Simulation summary

Crystal & System & Theory & Ionization potential [eV] \\
\hline
(001)-oriented rock salt lead monoselenide surface & 12.3 Å thick & WC & 4.43 \\